Simulation summary

## Pt-Cu compound Pt8Cu in I4/mmm
DFT-PBEsol results
single-crystal elastic constant C33: 355.2 GPa
single-crystal elastic constant C44: 106.8 GPa
ν_VRH: 0.359
polycrystalline longitudinal sound velocity: 4.371 km/s
transverse wave speed cT in a polycrystalline solid: 2.048 km/s
θD^el: 280.4 K

## Mo-Ir-Pt compound MoIr3Pt2 in C2/m, lattice fixed to that of MoIr3Co2
DFT-r2SCAN results
average DOS within approximately ±0.2 eV of the Fermi level: 0.699 states/eV per atom